DFT results

Calculations on Sc2CoAgSn2 [P3m1] with r²SCAN (remark: metallic, and in good metals electrons carry most of the heat) yield a B/G of 1.87, a longitudinal sound velocity of 4.54 km/s, a transverse elastic wave velocity vt of 2.54 km/s, an average acoustic velocity of 2.82 km/s, a ΘD of 309 K and a minimum lattice thermal conductivity of 0.72 W/(m K).

With r²SCAN, we obtain for RuScSi [Pnma, #62] a Sc 3d orbital occupancy per atom of 1.8, a centroid of the occupied Sc 3d PDOS (EF = 0) of -1.99 eV, a Ru 4d orbital occupancy per atom of 7.6, a centroid of the occupied Ru 4d PDOS (EF = 0) of -2.42 eV, a Si 3p orbital occupancy per atom of 2.9 and a centroid of the occupied Si 3p PDOS (EF = 0) of -3.36 eV.

With r²SCAN, we obtain for Co3Gd [R-3m, #166] a Gd 5d orbital occupancy per atom of 2.5, a centroid of the occupied Gd 5d PDOS (EF = 0) of -2.60 eV, a Gd 4f orbital occupancy per atom of 7.0, a centroid of the occupied Gd 4f PDOS (EF = 0) of -4.96 eV, a Co 3d orbital occupancy per atom of 7.8 and a centroid of the occupied Co 3d PDOS (EF = 0) of -2.54 eV.

Calculations on AlLa2Ni6 [P-3m1, #164] with r²SCAN yield an interband imaginary permittivity ε″ at 3 eV of 14 and an interband imaginary permittivity ε″ at 5 eV of 8.4.

Calculations on C7H7BrN2O [P-1, #2] with r2SCAN+rVV10 yield a modulus of elasticity in shear of 5.5 GPa, an E-modulus of 14.7 GPa, a Poisson's ratio ν of 0.33, a crystallographic density Dx of 1.93 g cm⁻³, a hydrostatic bulk modulus of 13.7 GPa and an elastic anisotropy (universal index) of 4.7.

With r²SCAN, we obtain for Cr2NaO8Y [I-4m2, #119] an Y 4d orbital occupancy per atom of 1.1, a DOS-weighted average of E − E_VBM over occupied Y 4d states of -2.78 eV, a Cr 3d orbital occupancy per atom of 3.9, a DOS-weighted average of E − E_VBM over occupied Cr 3d states of -3.69 eV, an O 2p orbital occupancy per atom of 4.7 and a DOS-weighted average of E − E_VBM over occupied O 2p states of -2.06 eV.

Calculations on OPdPuTe2 [P4/nmm, #129] with r²SCAN yield a (ρλ)_max (worst transport axis) of 65.4 ×10⁻¹⁶ Ω m² and a current spin polarization of -52 %.

With r2SCAN+rVV10, we obtain for Cd(BrO3)2·2H2O [P212121, #19] an electron m* (∥ a) of 1.4 mₑ and an electron effective mass along the b axis of 2.6 mₑ.